Relaxed structures from a DFT study of interstitial H near the interface of SiO2 on Si(111)

They can include metastable forms and reference structures, such as a clean host or a free molecule. Learned potentials proposed many of the starting structures, and made any amorphous part.

A periodic cell (H7O85Si182, charge -1), relaxed in r2SCAN:
274
Lattice="11.5491 0 0 0 13.3358 0 -0.2515 0.7446 30.4363" pbc="T T T"
Si 7.607 0.192 0.648
Si 9.537 3.617 0.555
Si 11.431 0.276 0.687
Si 1.952 3.443 0.726
Si 0.024 6.889 0.731
Si 3.741 6.929 0.74
Si 1.848 10.266 0.71
Si 5.603 10.324 0.687
Si 9.583 10.253 0.666
Si 3.774 0.38 0.767
Si 5.668 3.588 0.802
Si 7.612 6.845 0.852
Si 7.586 9.16 1.345
Si 7.641 2.454 1.387
Si 11.454 2.501 1.432
Si 1.842 12.512 1.425
Si 1.889 5.706 1.487
Si 9.604 5.796 1.486
Si 3.747 9.148 1.519
Si 11.486 9.127 1.481
Si 5.666 12.515 1.5
Si 9.537 12.463 1.475
Si 5.649 5.805 1.57
Si 3.814 2.49 1.741
Si 7.612 9.148 3.747
Si 7.642 2.46 3.781
Si 11.469 2.484 3.812
Si 9.582 5.791 3.841
Si 11.473 9.129 3.834
Si 1.843 12.486 3.803
Si 9.545 12.467 3.829
Si 1.868 5.761 3.851
Si 5.678 5.803 3.902
Si 3.771 9.141 3.862
Si 5.686 12.488 3.856
Si 3.788 2.475 4.032
Si 9.553 1.358 4.606
Si 7.635 4.684 4.601
Si 1.847 8.004 4.61
Si 5.708 8.039 4.621
Si 9.528 8.032 4.591
Si 3.755 11.371 4.63
Si 7.616 11.352 4.601
Si 11.474 11.359 4.609
Si 1.82 1.35 4.654
Si 5.739 1.357 4.674
Si 3.773 4.704 4.73
Si 11.484 4.682 4.65
Si 1.832 1.346 7.013
Si 5.727 1.352 7.021
Si 9.555 1.356 6.969
Si 7.637 4.689 6.965
Si 11.484 4.689 6.998
Si 1.856 8.013 6.964
Si 5.711 8.025 6.975
Si 9.542 8.029 6.963
Si 7.629 11.348 6.966
Si 3.767 11.361 6.99
Si 11.473 11.357 6.971
Si 3.778 4.695 7.058
Si 3.776 0.247 7.785
Si 7.644 0.229 7.773
Si 11.456 0.232 7.791
Si 1.844 3.573 7.799
Si 5.723 3.582 7.784
Si 9.552 3.577 7.759
Si 3.78 6.924 7.784
Si 7.627 6.91 7.774
Si 11.474 6.923 7.751
Si 1.838 10.233 7.756
Si 5.701 10.242 7.751
Si 9.551 10.246 7.772
Si 1.852 3.58 10.146
Si 5.731 3.582 10.133
Si 9.558 3.582 10.109
Si -0.049 6.917 10.106
Si 3.781 6.905 10.131
Si 7.63 6.905 10.144
Si 1.839 10.225 10.113
Si 5.711 10.228 10.101
Si 9.56 10.247 10.143
Si 7.641 13.567 10.124
Si 3.783 0.25 10.15
Si 11.457 13.567 10.152
Si -0.085 2.467 10.908
Si 3.793 2.493 10.908
Si 7.653 2.454 10.91
Si 1.858 5.801 10.933
Si 5.696 5.795 10.941
Si 9.582 5.813 10.878
Si -0.081 9.118 10.949
Si 3.775 9.13 10.882
Si 7.637 9.136 10.922
Si 1.844 12.444 10.891
Si 5.715 12.437 10.881
Si 9.533 12.463 10.971
Si 9.632 5.808 13.222
Si 3.773 9.122 13.224
Si 1.833 12.422 13.24
Si 5.723 12.405 13.225
Si -0.078 2.474 13.257
Si 3.829 2.496 13.258
Si 7.658 2.456 13.263
Si 1.965 5.75 13.292
Si 5.728 5.772 13.31
Si -0.078 9.097 13.33
Si 7.656 9.137 13.29
Si 9.515 12.479 13.351
Si 1.885 1.346 13.858
Si 5.724 1.294 13.945
Si -0.011 4.696 14.032
Si 7.719 4.698 13.971
Si 1.886 7.986 14.042
Si 5.707 8.023 13.97
Si 3.78 11.329 14
Si 9.57 1.385 14.148
Si 9.532 7.979 14.122
Si -0.112 11.341 14.067
Si 7.606 11.327 14.173
Si 3.895 4.64 14.314
Si 1.91 1.362 16.147
Si 5.579 3.633 16.154
Si 5.693 1.325 16.257
Si 7.662 4.646 16.293
Si 5.681 8.034 16.293
Si 3.754 11.34 16.346
Si -0.057 4.72 16.39
Si 1.886 8.05 16.398
Si 11.373 11.361 16.427
Si 9.47 7.928 16.517
Si 9.591 1.433 16.558
Si 7.557 11.343 16.598
Si 3.663 4.795 16.753
Si 3.784 13.575 17.018
Si 1.784 10.292 17.072
Si 0.048 13.622 17.084
Si 1.759 3.467 17.197
Si 7.44 6.78 17.176
Si -0.03 6.947 17.167
Si 7.587 13.656 17.175
Si 9.582 3.716 17.314
Si 9.488 10.149 17.293
Si 5.575 10.166 17.275
Si 3.828 7.086 17.374
H 3.795 13.621 18.5
O 6.947 6.49 18.749
O 1.748 10.398 18.711
O 0.51 13.759 18.68
O 7.367 0.514 18.805
O 1.472 2.975 18.769
H 5.874 3.458 18.755
O 9.733 4.032 18.946
O 5.303 9.894 18.909
O 9.551 9.907 18.946
O 4.122 7.518 18.971
O 6.702 3.775 19.13
Si 0.319 6.916 19.481
Si 1.161 1.607 19.573
Si 6.753 5.256 19.797
H 1.422 5.979 19.802
Si 4.571 8.8 19.885
O 10.466 6.36 20.131
O 0.71 8.388 20.099
Si 1.69 9.685 20.146
O 7.997 11.655 20.062
Si 8.001 13.262 20.15
O 2.512 1.071 20.286
Si 9.664 4.955 20.288
Si 8.923 10.367 20.359
O 9.5 13.814 20.355
O 3.209 9.338 20.576
O 8.119 5.239 20.662
O 5.385 5.408 20.683
O 0.106 1.9 20.757
O 8.019 9.244 21.09
O 5.557 8.519 21.166
O 1.148 10.779 21.2
O 10.084 10.726 21.404
O 7.163 13.72 21.422
Si 10.581 0.924 21.461
O 4.75 1.391 21.549
O 10.309 4.218 21.558
Si 3.15 1.448 21.709
Si -0.116 11.33 22.018
O 11.323 12.94 22.018
Si 6.732 9.196 22.07
O 2.694 2.945 22.152
Si 5.179 5.538 22.285
Si 6.018 0.88 22.397
O 9.94 1.838 22.647
O 1.344 6.773 22.578
O 6.333 10.682 22.586
O 6.601 6.146 22.724
O 3.9 6.443 22.731
Si 10.454 3.368 22.904
H 0.533 7.141 22.935
O 2.652 13.754 22.866
O 5.103 4.126 23.077
O 6.622 2.041 23.329
O 0.422 3.313 23.383
O 5.558 13.021 23.361
O 7.085 8.461 23.495
O 0.021 10.827 23.537
Si 2.002 3.357 23.565
Si 2.522 6.328 23.598
Si 6.045 11.588 23.888
Si 6 3.286 24.124
O 9.697 4.099 24.116
O 2.437 4.798 24.084
Si 6.992 6.944 24.051
Si 2.299 0.692 24.432
O 2.43 2.278 24.69
O 8.39 6.378 24.671
O 0.771 13.62 24.703
O 7.22 4.087 24.784
O 4.834 11.025 24.795
O 2.306 10.851 24.94
O 7.345 11.756 24.854
H 9.876 13.08 24.85
O 2.363 7.15 24.994
Si 0.72 10.573 24.956
Si 8.629 4.806 25.067
O 5.755 6.658 25.084
O 5.057 2.82 25.349
O 0.564 9.016 25.303
O 3.323 13.214 25.378
Si 3.556 11.626 25.582
Si 11.113 13.062 25.627
O 0.019 11.548 26.039
Si 1.468 7.933 26.088
Si 7.548 11.974 26.448
O 9.073 4.667 26.616
Si 5.711 6.257 26.658
O 7.526 13.541 26.834
Si 5.085 3.227 26.913
O 8.95 11.292 26.891
O 10.921 13.963 26.943
O 5.787 4.687 27.018
O 0.352 7.119 26.96
O 7.029 7.003 27.178
O 2.48 8.592 27.171
O 3.766 11.396 27.173
O 4.342 6.764 27.317
O 6.372 11.245 27.256
O 3.618 3.291 27.562
O 5.902 2.107 27.729
O 8.465 2.424 27.804
O 10.919 3.154 27.787
O 10.637 9.364 27.794
O 1.546 1.758 27.909
Si 9.407 3.719 27.887
Si 7.299 1.343 27.959
Si -0.054 1.656 28.034
Si 3.752 8.076 28.031
O 4.912 9.196 28.029
Si 5.031 10.806 28
O 9.471 7.042 28.082
Si 10.912 7.775 28.074
Si 9.315 10.264 28.085
O 8.072 9.228 28.238
Si 7.973 7.615 28.297
Si 2.678 2.616 28.679
O 9.217 4.442 29.328
O 7.321 14.049 29.442
O 11.062 1.081 29.478
O 0.015 7.595 29.532
O 3.34 7.706 29.534
O 9.469 11.101 29.453
O 5.076 11.338 29.513
O 3.505 1.559 29.599
O 1.982 3.8 29.563
O 7.286 7.212 29.683
H 1.616 10.96 29.653
H 5.253 4.346 29.756

A periodic cell (H7O85Si182, charge +1), relaxed in r2SCAN:
274
Lattice="11.5491 0 0 0 13.3358 0 -0.2515 0.7446 30.4363" pbc="T T T"
Si 7.608 0.193 0.649
Si 9.535 3.625 0.571
Si 11.434 0.283 0.697
Si 1.948 3.447 0.731
Si 0.023 6.898 0.714
Si 3.744 6.93 0.719
Si 1.848 10.272 0.708
Si 5.604 10.33 0.691
Si 9.582 10.26 0.665
Si 3.773 0.384 0.769
Si 5.668 3.593 0.803
Si 7.609 6.851 0.831
Si 7.587 9.163 1.341
Si 7.638 2.456 1.386
Si 11.452 2.507 1.441
Si 1.844 12.515 1.427
Si 1.888 5.715 1.469
Si 9.603 5.809 1.476
Si 3.747 9.148 1.509
Si 11.487 9.133 1.474
Si 5.666 12.521 1.5
Si 9.539 12.468 1.476
Si 5.651 5.813 1.56
Si 3.813 2.495 1.738
Si 7.614 9.152 3.745
Si 7.641 2.465 3.777
Si 11.468 2.489 3.816
Si 1.869 5.768 3.836
Si 9.582 5.801 3.831
Si 11.475 9.134 3.828
Si 1.845 12.491 3.803
Si 9.546 12.473 3.829
Si 5.68 5.815 3.895
Si 3.771 9.144 3.856
Si 5.687 12.493 3.854
Si 3.789 2.481 4.03
Si 9.55 1.363 4.604
Si 7.636 4.692 4.587
Si 11.485 4.691 4.639
Si 1.847 8.007 4.604
Si 5.708 8.05 4.621
Si 9.532 8.037 4.588
Si 3.757 11.375 4.625
Si 7.616 11.357 4.596
Si 11.475 11.364 4.602
Si 1.822 1.356 4.651
Si 5.739 1.361 4.667
Si 3.774 4.713 4.714
Si 7.64 4.698 6.95
Si 1.834 1.35 7.009
Si 5.728 1.355 7.012
Si 9.552 1.361 6.967
Si 3.781 4.704 7.043
Si 11.485 4.694 6.988
Si 1.856 8.015 6.961
Si 5.713 8.042 6.98
Si 9.546 8.032 6.961
Si 3.77 11.367 6.987
Si 7.63 11.353 6.961
Si 11.474 11.361 6.962
Si 9.551 3.585 7.747
Si 1.839 10.237 7.745
Si 7.642 0.232 7.768
Si 11.456 0.236 7.781
Si 3.779 0.253 7.78
Si 1.847 3.579 7.782
Si 5.726 3.587 7.76
Si 3.784 6.931 7.777
Si 7.626 6.917 7.765
Si 11.476 6.922 7.753
Si 5.702 10.261 7.766
Si 9.553 10.251 7.761
Si 3.783 0.251 10.146
Si 1.855 3.581 10.129
Si 5.738 3.585 10.105
Si 9.556 3.589 10.098
Si -0.057 6.92 10.115
Si 3.79 6.918 10.128
Si 7.631 6.921 10.134
Si 1.837 10.227 10.1
Si 5.71 10.256 10.125
Si 9.56 10.252 10.129
Si 7.636 13.567 10.121
Si 11.456 13.568 10.141
Si -0.086 2.47 10.885
Si 3.804 2.502 10.881
Si 7.652 2.454 10.888
Si 1.866 5.802 10.913
Si 5.705 5.792 10.919
Si 9.568 5.813 10.886
Si -0.084 9.126 10.94
Si 3.773 9.144 10.881
Si 7.637 9.15 10.917
Si 1.843 12.444 10.877
Si 5.712 12.47 10.931
Si 9.531 12.464 10.959
Si 7.668 2.446 13.241
Si -0.074 2.47 13.231
Si 3.822 2.529 13.226
Si 9.591 5.821 13.238
Si 3.772 9.141 13.222
Si 1.838 12.423 13.221
Si 1.886 5.802 13.278
Si 5.704 5.781 13.286
Si -0.091 9.113 13.318
Si 7.644 9.153 13.281
Si 5.714 12.469 13.297
Si 9.508 12.461 13.334
Si 1.895 1.35 13.827
Si 5.716 1.386 14.012
Si -0.05 4.687 14.029
Si 7.685 4.675 13.958
Si 5.702 8.03 13.96
Si 3.774 11.346 14.029
Si 9.578 1.365 14.108
Si 1.875 8.021 14.054
Si 9.516 8.001 14.136
Si -0.112 11.349 14.06
Si 3.778 4.712 14.181
Si 7.593 11.338 14.196
Si 1.935 1.324 16.107
Si 7.691 4.656 16.291
Si 5.694 8.032 16.279
Si 5.705 1.396 16.352
Si 0.014 4.713 16.389
Si 1.9 8.027 16.408
Si 3.747 11.333 16.377
Si 11.379 11.326 16.416
Si 9.607 1.341 16.512
Si 9.478 7.941 16.536
Si 3.786 4.73 16.628
Si 7.552 11.311 16.622
Si 0.089 13.575 17.049
Si 3.795 13.572 17.045
Si 1.844 3.426 17.135
Si 1.778 10.264 17.101
Si 5.795 3.612 17.167
Si 9.644 3.621 17.152
Si 7.452 6.795 17.188
Si -0.03 6.935 17.174
Si 7.579 13.622 17.176
Si 3.858 7.043 17.333
Si 5.557 10.145 17.296
Si 9.497 10.152 17.332
H 3.735 13.635 18.526
O 0.571 13.727 18.634
O 1.537 2.957 18.714
O 6.899 6.463 18.74
O 1.668 10.312 18.734
O 7.358 0.529 18.796
O 6.125 3.85 18.779
O 4.13 7.435 18.941
O 5.235 9.846 18.909
O 9.882 3.773 19.037
O 9.572 9.935 18.981
H 10.464 3.064 19.413
Si 1.185 1.596 19.521
Si 0.166 6.859 19.497
Si 6.528 5.158 19.652
H 1.15 5.841 19.934
Si 4.535 8.726 19.882
O 10.208 6.318 19.993
O 7.929 11.642 20.038
O 0.59 8.311 20.123
Si 7.966 13.246 20.143
Si 1.617 9.584 20.165
Si 9.52 4.906 20.33
O 9.484 13.766 20.308
O 2.44 1.055 20.351
O 7.933 4.856 20.423
Si 8.899 10.393 20.381
O -0.041 1.989 20.53
O 3.136 9.193 20.554
O 5.3 5.348 20.689
O 5.544 8.49 21.148
O 8.013 9.247 21.089
O 1.103 10.684 21.219
Si 10.578 0.924 21.375
O 10.032 10.837 21.427
O 7.17 13.749 21.415
O 4.742 1.37 21.517
O 10.172 4.273 21.625
Si 3.153 1.457 21.738
O -0.113 12.994 21.877
Si -0.116 11.37 22.006
O 2.725 2.969 22.143
Si 6.718 9.17 22.068
Si 5.176 5.515 22.3
Si 6.001 0.869 22.391
O 9.947 1.825 22.568
O 1.364 6.896 22.583
O 6.304 10.639 22.608
O 6.639 6.094 22.663
O 3.923 6.454 22.744
Si 10.431 3.342 22.928
O 2.66 13.787 22.909
H 0.655 7.416 22.969
O 5.09 4.122 23.116
O 0.431 3.3 23.248
O 6.589 2.026 23.333
O 5.542 12.992 23.32
Si 1.998 3.391 23.538
O 7.101 8.405 23.462
O 0.004 10.94 23.543
Si 2.53 6.386 23.594
Si 6.029 11.577 23.896
O 2.369 4.85 24.036
Si 7.022 6.886 24.01
Si 5.989 3.267 24.153
O 9.723 3.995 24.197
Si 2.289 0.739 24.471
O 8.425 6.319 24.619
O 2.399 2.335 24.691
O 0.756 13.664 24.718
O 7.233 4.049 24.787
O 4.814 11.053 24.815
O 7.332 11.769 24.849
O 2.293 10.927 24.936
H 9.867 13.117 24.851
O 5.787 6.598 25.038
O 2.38 7.19 24.996
Si 0.713 10.631 24.956
Si 8.637 4.765 25.093
O 0.582 9.059 25.257
O 5.053 2.809 25.38
O 3.321 13.27 25.414
Si 3.546 11.675 25.605
Si 11.096 13.096 25.642
Si 1.468 7.979 26.077
O 0.005 11.582 26.051
Si 7.535 11.998 26.446
O 9.058 4.674 26.645
Si 5.718 6.269 26.633
O 7.511 13.568 26.822
Si 5.087 3.242 26.942
O 0.341 7.163 26.93
O 8.939 11.322 26.891
O 10.899 0.66 26.954
O 5.788 4.705 27.021
O 7.026 7.039 27.141
O 2.473 8.628 27.17
O 3.751 11.427 27.191
O 4.343 6.805 27.255
O 6.359 11.274 27.253
O 3.618 3.309 27.58
O 5.911 2.135 27.764
O 8.478 2.424 27.83
O 10.924 3.178 27.81
O 10.629 9.392 27.779
O 1.545 1.768 27.899
Si 9.408 3.727 27.915
Si 7.302 1.352 27.971
Si -0.055 1.677 28.046
Si 3.754 8.095 28.011
O 4.907 9.221 28.026
Si 5.023 10.83 28.005
O 9.464 7.066 28.061
Si 10.903 7.803 28.056
Si 9.306 10.289 28.08
O 8.063 9.251 28.232
Si 7.966 7.639 28.276
Si 2.672 2.622 28.684
O 9.213 4.459 29.347
O 7.325 14.037 29.446
O 11.074 1.094 29.49
O 0.007 7.614 29.514
O 3.357 7.693 29.511
O 9.466 11.116 29.454
O 5.078 11.353 29.52
O 3.497 1.56 29.601
O 1.969 3.798 29.571
O 7.279 7.223 29.661
H 1.615 10.972 29.651
H 5.252 4.352 29.758

A periodic cell (H7O85Si182, charge +1), relaxed in r2SCAN:
274
Lattice="11.5491 0 0 0 13.3358 0 -0.2515 0.7446 30.4363" pbc="T T T"
Si 7.621 0.199 0.647
Si 9.539 3.625 0.559
Si 11.443 0.283 0.681
Si 1.952 3.453 0.738
Si 0.029 6.903 0.726
Si 3.754 6.928 0.729
Si 1.854 10.275 0.706
Si 5.611 10.337 0.678
Si 9.589 10.265 0.657
Si 3.782 0.389 0.774
Si 5.672 3.597 0.809
Si 7.611 6.853 0.829
Si 7.593 9.168 1.333
Si 7.644 2.462 1.387
Si 11.456 2.507 1.432
Si 1.851 12.519 1.424
Si 1.893 5.719 1.479
Si 9.606 5.81 1.471
Si 11.492 9.139 1.476
Si 3.755 9.153 1.503
Si 5.677 12.525 1.495
Si 9.549 12.472 1.473
Si 5.659 5.814 1.571
Si 3.818 2.5 1.745
Si 7.62 9.156 3.739
Si 7.646 2.469 3.778
Si 11.472 2.491 3.811
Si 1.873 5.772 3.843
Si 9.585 5.803 3.828
Si 11.479 9.14 3.829
Si 1.85 12.495 3.801
Si 9.553 12.477 3.826
Si 5.686 5.818 3.903
Si 3.776 9.149 3.851
Si 5.694 12.496 3.851
Si 3.793 2.485 4.035
Si 9.556 1.367 4.604
Si 7.642 4.695 4.591
Si 11.488 4.693 4.638
Si 1.851 8.014 4.603
Si 9.536 8.04 4.585
Si 5.714 8.056 4.619
Si 3.763 11.38 4.623
Si 7.623 11.36 4.593
Si 11.481 11.369 4.603
Si 1.825 1.36 4.65
Si 5.744 1.364 4.668
Si 3.779 4.717 4.72
Si 1.836 1.354 7.009
Si 5.732 1.357 7.012
Si 9.556 1.365 6.968
Si 3.784 4.709 7.047
Si 7.644 4.702 6.954
Si 11.488 4.698 6.988
Si 1.858 8.022 6.961
Si 5.716 8.048 6.979
Si 9.548 8.036 6.96
Si 3.773 11.372 6.986
Si 7.634 11.357 6.959
Si 11.478 11.366 6.963
Si 9.556 3.589 7.749
Si 1.842 10.243 7.748
Si 7.646 0.235 7.768
Si 11.459 0.24 7.783
Si 3.782 0.258 7.78
Si 1.85 3.583 7.783
Si 5.729 3.591 7.761
Si 3.786 6.938 7.773
Si 7.629 6.923 7.765
Si 11.478 6.926 7.755
Si 5.706 10.266 7.766
Si 9.557 10.255 7.761
Si 3.784 0.255 10.148
Si 1.856 3.586 10.131
Si 5.739 3.589 10.107
Si 9.56 3.593 10.099
Si -0.057 6.926 10.12
Si 3.789 6.926 10.123
Si 7.631 6.926 10.135
Si 1.838 10.235 10.104
Si 5.712 10.26 10.125
Si 9.563 10.257 10.131
Si 7.641 13.568 10.121
Si 11.458 13.573 10.143
Si -0.083 2.473 10.888
Si 3.805 2.506 10.884
Si 7.655 2.457 10.884
Si 1.869 5.808 10.913
Si 5.701 5.799 10.913
Si 9.566 5.817 10.89
Si -0.081 9.132 10.947
Si 3.774 9.149 10.882
Si 7.639 9.156 10.92
Si 1.844 12.45 10.884
Si 5.714 12.473 10.929
Si 9.534 12.467 10.964
Si 7.678 2.446 13.234
Si -0.073 2.475 13.232
Si 3.819 2.53 13.232
Si 9.586 5.821 13.242
Si 3.77 9.145 13.223
Si 1.838 12.432 13.23
Si 1.879 5.81 13.277
Si 5.697 5.79 13.277
Si -0.09 9.122 13.328
Si 7.648 9.161 13.286
Si 5.715 12.464 13.296
Si 9.513 12.472 13.34
Si 1.892 1.357 13.847
Si 7.665 4.676 13.945
Si 5.723 1.385 13.993
Si -0.05 4.691 14.029
Si 5.703 8.038 13.957
Si 3.773 11.348 14.033
Si 9.585 1.372 14.122
Si 1.876 8.027 14.062
Si 9.517 8.003 14.138
Si -0.11 11.361 14.076
Si 3.775 4.718 14.176
Si 7.598 11.347 14.202
Si 1.933 1.337 16.131
Si 5.726 1.361 16.335
Si 7.733 4.655 16.273
Si 5.695 8.045 16.277
Si -0.01 4.714 16.378
Si 1.891 8.034 16.419
Si 3.748 11.333 16.382
Si 11.387 11.352 16.435
Si 9.624 1.392 16.518
Si 9.492 7.947 16.539
Si 3.755 4.746 16.636
Si 7.557 11.326 16.632
Si 5.783 3.613 17.012
Si 3.797 13.574 17.041
Si 7.458 6.792 17.145
Si 1.776 10.27 17.12
Si 0.084 13.607 17.088
Si 1.811 3.439 17.161
Si -0.028 6.925 17.188
Si 7.628 13.64 17.189
Si 9.648 3.652 17.263
Si 3.861 7.057 17.332
Si 5.563 10.155 17.303
Si 9.504 10.164 17.328
H 3.78 13.628 18.522
O 1.529 2.999 18.744
O 6.88 6.405 18.699
O 0.566 13.782 18.667
O 7.418 0.574 18.814
O 6.139 3.789 18.829
O 1.664 10.31 18.753
O 9.745 3.879 18.908
O 4.15 7.424 18.943
O 5.239 9.845 18.914
O 9.575 9.95 18.975
H 5.759 3.097 19.396
Si 0.177 6.826 19.515
Si 1.207 1.635 19.565
Si 6.595 5.226 19.741
H 1.209 5.837 19.905
Si 4.536 8.722 19.882
O 10.253 6.275 20.042
O 0.599 8.288 20.129
O 7.973 11.682 20.063
Si 9.57 4.81 20.233
Si 1.614 9.563 20.177
Si 8.042 13.287 20.161
O 2.565 1.118 20.274
O 9.558 13.786 20.341
Si 8.905 10.394 20.379
O 7.957 4.877 20.49
O 3.139 9.18 20.554
O 0.136 1.917 20.733
O 5.307 5.291 20.703
O 7.987 9.244 21.04
O 5.543 8.466 21.147
O 1.107 10.645 21.251
Si 10.647 0.899 21.445
O 10.035 10.761 21.45
O 7.217 13.817 21.409
O 4.802 1.449 21.514
O 10.18 4.173 21.557
Si 3.194 1.489 21.707
Si -0.124 11.304 22.044
O -0.128 12.917 21.952
O 2.741 2.987 22.141
Si 6.721 9.163 22.051
Si 5.172 5.501 22.329
Si 6.04 0.887 22.396
O 9.999 1.783 22.645
O 1.36 6.827 22.6
O 6.316 10.635 22.586
O 6.627 6.104 22.658
O 3.916 6.437 22.746
Si 10.45 3.332 22.902
O 2.699 13.792 22.854
H 0.603 7.281 22.977
O 5.114 4.1 23.122
O 0.443 3.368 23.278
O 5.552 12.98 23.267
O 6.614 2.009 23.386
O 7.116 8.407 23.446
Si 2.01 3.388 23.545
Si 2.531 6.355 23.62
O -0.014 10.854 23.575
Si 6.039 11.574 23.872
Si 7.032 6.893 24.006
O 9.713 4.014 24.147
O 2.433 4.822 24.086
Si 6.007 3.262 24.181
Si 2.308 0.711 24.421
O 8.434 6.329 24.609
O 2.409 2.302 24.67
O 0.781 13.62 24.669
O 7.239 4.065 24.805
O 4.825 11.038 24.783
O 7.334 11.781 24.833
H 9.89 13.091 24.847
O 2.302 10.884 24.929
O 5.798 6.601 25.035
O 2.381 7.175 25.012
Si 0.72 10.596 24.981
Si 8.657 4.772 25.076
O 0.578 9.035 25.309
O 5.058 2.817 25.4
O 3.338 13.24 25.363
Si 3.555 11.648 25.58
Si 11.127 13.085 25.623
Si 1.474 7.952 26.105
O 0.035 11.579 26.066
Si 7.542 11.992 26.434
O 9.095 4.68 26.625
Si 5.737 6.271 26.633
O 7.511 13.559 26.824
O 10.941 0.674 26.921
O 8.945 11.31 26.878
Si 5.103 3.252 26.96
O 5.813 4.711 27.032
O 0.35 7.134 26.96
O 7.045 7.048 27.133
O 2.481 8.608 27.191
O 6.367 11.255 27.232
O 3.765 11.415 27.168
O 4.363 6.804 27.256
O 3.636 3.329 27.598
O 5.926 2.138 27.776
O 8.493 2.424 27.79
O 10.941 3.179 27.811
O 10.634 9.382 27.782
O 1.567 1.779 27.903
Si 9.423 3.726 27.897
Si 7.319 1.354 27.964
Si -0.033 1.679 28.034
Si 3.77 8.084 28.024
O 4.913 9.218 28.041
Si 5.032 10.827 27.996
O 9.469 7.06 28.087
Si 10.909 7.794 28.072
Si 9.315 10.286 28.076
O 8.072 9.252 28.242
Si 7.971 7.64 28.284
Si 2.686 2.634 28.694
O 9.21 4.447 29.334
O 9.477 11.122 29.446
O 7.358 14.05 29.444
O 11.086 1.083 29.472
O 0.018 7.621 29.529
O 3.378 7.67 29.522
O 5.09 11.367 29.506
O 3.511 1.572 29.609
O 1.977 3.809 29.578
H 1.617 10.975 29.649
O 7.267 7.223 29.66
H 5.254 4.363 29.764
